Computed values

Q: What does PBEsol on rescaled r2SCAN geometries give for cleavage through a sheet of Sc on Co sites in the (111) plane of CoSi2 (Fm-3m) (fluorite-type structure, 2.05 Sc per nm² or 1 per 4 primitive cells of the plane, neutral cell, cut between atomic planes 1.53 Å apart, with Si outermost on both sides) (remark: not checked against measurements)?
A: The change in the relaxed work of separation per Sc atom (its segregation energy from the crystal to the new surface, negative if it embrittles) is -1.82 eV, the relative change in the relaxed work of separation (from the pure crystal's) is -17.4 % and the relaxed work of separation (both faces together) is 2.82 J/m².